Computed values

RPBE on r²SCAN geometries run on TiTaN2 (space group I41/amd), Sb migration by the vacancy mechanism, an ordered alloy, on N's site, paired with a vacancy of N (remark: not checked against measurements; activation energies built on it missed their lab check) finished: migration barrier in all three dimensions = 2.50 eV, highest transition-state energy among the impurity hops, referenced to the ground-state impurity–vacancy complex = 1.46 eV
r2SCAN run on Ga2O3 in the amorphous phase, O atom (bonded to 3 Ga; 3.89 Å from the defect) at interstitial H (charge -1; as H on metal; nearest metals Ga at 1.7 Å, Ga at 1.9 Å, Ga at 2.8 Å, Ga at 3.2 Å and Ga at 3.3 Å) (remark: such values missed their lab check; a learned potential made the glass; usually not the lowest form at this charge) finished: ¹⁷O quadrupole coupling constant (C_Q) = 4.28 MHz, asymmetry parameter η of the electric field gradient tensor = 0.11